First-principles data

[MS0] (1 0 1)-oriented tetragonal ordered Rb2S0.5Se0.5 surface [P4/mmm, No. 123], 9.0 Å thin film: ionization potential = 3.03 eV
[r2SCAN] CaMnFeGe2 [I-4m2], neutral Ge-on-Fe antisite, 25-atom cell: average outward movement of the atoms coordinating the defect site = 0.100 Å, displacement d_max of the most displaced host atom = 0.114 Å